{"formula": "diamond cubic elemental silicon", "sg": "Fd3̄m", "case": "Ruᵢ, charge q = 0, 2S = 2, n_def = 1×10²⁰ cm⁻³", "xc": "PBEsol (partly with r2SCAN force constants) + T-matrix and Boltzmann transport", "remark": "the same calculation in r2SCAN missed its lab check; leaves out scattering by the defect's spin or reorientation; from a small supercell, whose images affect the defect strongly", "average rate of phonon scattering by defects at 1 THz [ns⁻¹]": 0.56, "average rate of phonon scattering by defects at 1.5 THz [ns⁻¹]": 4.1, "average rate of phonon scattering by defects at 2 THz [ns⁻¹]": 24, "average rate of phonon scattering by defects at 3 THz [ns⁻¹]": 190, "average rate of phonon scattering by defects at 4 THz [ns⁻¹]": 120, "average rate of phonon scattering by defects at 6 THz [ns⁻¹]": 96}
{"formula": "cubic diamond (carbon)", "case": "Mg_C, charge q = 0, 2S = 2, n_def = 1×10²⁰ cm⁻³", "xc": "HSE06 (partly with r2SCAN force constants) + T-matrix and Boltzmann transport", "remark": "the same calculation in r2SCAN missed its lab check; leaves out scattering by the defect's spin or reorientation; rough, as its spin state depends on the k-points; rough, as a distortion around the defect is nearly unstable", "average rate of phonon scattering by defects at 4 THz [ns⁻¹]": 1300, "average rate of phonon scattering by defects at 6 THz [ns⁻¹]": 31, "average rate of phonon scattering by defects at 8 THz [ns⁻¹]": 190, "average rate of phonon scattering by defects at 12 THz [ns⁻¹]": 290, "average rate of phonon scattering by defects at 16 THz [ns⁻¹]": 240, "average rate of phonon scattering by defects at 24 THz [ns⁻¹]": 170}